{"formula": "BrI2Li3", "sg": "Imm2, orthorhombic", "xc": "HSE06", "calculated smallest direct gap [eV]": 5.463}
{"formula": "Ga5N4Sb", "sg": "R3m, rhombohedral", "case": "+0.5% (0001) biaxial strain", "xc": "rev-vdW-DF2", "density of states within about 0.2 eV of the Fermi level [states/eV per atom]": 0.134, "energy relative to the unstrained cell [meV/atom]": 0.656, "mean in-plane stress, positive in tension [GPa]": 1.505}
{"formula": "CoK2Te2", "sg": "Ibam, orthorhombic", "case": "opposite spins on successive (010) layers", "xc": "BLYP", "density of states within about 0.4 eV of the Fermi level [states/eV per atom]": 0.763, "largest spin moment on one atom [μB]": 2.055}
{"formula": "C8H14O6Se2", "sg": "P-1, triclinic", "xc": "PBEsol+D3", "remark": "doubtful", "hole mass (harmonic mean over directions) [m_e]": 3.000}
{"formula": "LiCd2GaSe3S", "sg": "Cm", "case": "Cm order with 67% unlike pairs", "xc": "r²SCAN", "calculated band gap [eV]": 1.97}
{"formula": "LiNa2SbSe4", "sg": "I-4, tetragonal", "xc": "HSE06", "formation energy [eV per atom]": -0.84}
{"formula": "Ni2Sc2Zn", "sg": "Immm, orthorhombic", "xc": "r²SCAN", "density [g/cm³]": 5.768, "mean distance to the nearest neighbour [Å]": 2.481, "lattice constant a [Å]": 4.079, "lattice constant b [Å]": 5.150, "lattice constant c [Å]": 7.473, "mean distance from the Ni site to its first shell of neighbours [Å]": 2.347}
{"formula": "Ge3Nb2Zr2", "sg": "C2/m, monoclinic", "xc": "r²SCAN", "formation energy [eV per atom]": -0.49}